gaseous MoCl3(OtBu)⁻, quartet, anion of: (tert-butoxo)trichloromolybdenum by ωB97X-D3(BJ) → shortest distance from the central molybdenum atom to a ligand chlorine atom 2.328 Å, center-to-ligand d_max(Mo–Cl) 2.404 Å, molybdenum–oxygen distance 1.898 Å, smallest angle between two Mo–Cl bonds at the same Mo atom 96 °, maximum Cl–Mo–Cl valence angle 145 °, smallest Cl–Mo–O bond angle 94 °
gaseous MoCl5(NCO)⁻, doublet, anion of: pentachloro(isocyanato)molybdenum by ωB97X-D3(BJ) → shortest distance from the central molybdenum atom to a ligand chlorine atom 2.291 Å, center-to-ligand d_max(Mo–Cl) 2.328 Å, molybdenum–nitrogen distance 1.955 Å, smallest angle between two Mo–Cl bonds at the same Mo atom 90 °, maximum Cl–Mo–Cl valence angle 178 °, smallest Cl–Mo–N bond angle 88 °